DFT results

At the GFN1-xTB (tight binding) level, Al3P2As (P3m1, no. 156) (remark: without LO-TO splitting) shows a top optical phonon of 414 cm-1.

According to WC, ordered Cd0.25Zn0.75O (Cm, no. 8) has a volume of 13 Å³/atom.